DFT-HSE06 gives orthorhombic LiRhZrO4 [Imma] a computed band gap of 3.03 eV.

r2SCAN+rVV10 gives SrBi3O4I3 [I4mm] a computed band gap of 0.32 eV.

r2SCAN+rVV10 gives trigonal CsTlHfBr6 [P-31c] an energy above hull of 98 meV/atom, a cohesive energy of 3.62 eV/atom, a density of 4.56 g/cm³ and a formation energy with spin-orbit coupling of -1.523 eV/atom.

DFT-r2SCAN predicts that Sr2Mg2Al15 [R-3m] has an interband ε2 (0.5 eV) of 203, an interband ε2 (0.75 eV) of 99, an interband ε2 (1 eV) of 69, an interband ε2 (1.25 eV) of 51, an interband ε2 (1.5 eV) of 43 and an interband ε2 (2 eV) of 29.

DFT-r2SCAN gives C15 CaAl2 [Fd-3m] a reflectance (450 nm) of 62 %, a reflectance (550 nm) of 49 %, a reflectance (633 nm) of 58 % and a reflectance (650 nm) of 60 %.

DFT-r2SCAN predicts that tetragonal Nb5GaSi2 [I4/mcm] has a plasma frequency of 2.66 eV, a rms Fermi velocity of 4.02 ×10⁵ m/s, a resistivity times mean free path of 29.3 ×10⁻¹⁶ Ω m², a lowest plasma frequency of 2.57 eV, a highest plasma frequency of 2.83 eV and a resistivity times mean free path along best axis of 26.3 ×10⁻¹⁶ Ω m².

r2SCAN+U gives orthorhombic EuMn2O5 [Pbam] a plasma frequency of 0.30 eV, a rms Fermi velocity of 0.53 ×10⁵ m/s, a resistivity times mean free path of 346 ×10⁻¹⁶ Ω m², a lowest plasma frequency of 0.26 eV, a highest plasma frequency of 0.32 eV and a resistivity times mean free path along best axis of 279 ×10⁻¹⁶ Ω m².

r2SCAN + SOC gives monoclinic ZrS3 [P21/m] a valence spin splitting of 0.00 meV, a valence spin splitting coefficient α of 0.00 eV Å, a conduction spin splitting of 0.00 meV and a conduction spin splitting coefficient α of 0.00 eV Å.